Task: estimate the HSEsol result for tetragonal Na2TlPO4 (I-42m).
Answer: calculated min. direct gap 4.712 eV

Task: estimate the LDA (VWN) result for rhombohedral Zn3C (R-3m).
Answer: average DOS within approximately ±0.2 eV of the Fermi level 0.323 states/eV per atom and mean magnitude of the group velocity on the Fermi surface 8.264 10⁵ m/s

Task: estimate the DFT-r2SCAN result for hexagonal Na3Sr3AsSb2 (P-62m) (at 1.5 GPa).
Answer: relative volume change -4.071 %

Task: estimate the DFT-HSE06 result for tetragonal CaPtMnSi2 (I-4m2) (remark: without LO-TO splitting).
Answer: top zone-centre optical mode 372 cm⁻¹